free-standing (101) slab of polar orthorhombic (Pca21) ZrO2 with 8 cation layers, P ∥ c, 3 NH3(ads) per face, 37 Å² cell by r2SCAN+rVV10 (remark: not checked against measurements; it may have no barrier to the lower form; sensitive to the arrangement of H; only metastable; the k-mesh can miss a band edge) -> EA (bulk band edge, positive polar face) -0.19 eV, E_vac − E_CBM(bulk) at the negative polar face 1.68 eV
free-standing (001) slab of polar orthorhombic (Pca21) HfO2 with 6 cation layers, P ∥ c, OH⁻(ads) on the P+ face and H⁺(ads) on the P− face, 1 of each per 26 Å² cell by r2SCAN+rVV10 (remark: not checked against measurements; sensitive to the arrangement of H; the k-mesh can miss a band edge) -> EA (bulk band edge, positive polar face) 1.92 eV, E_vac − E_CBM(bulk) at the negative polar face 1.82 eV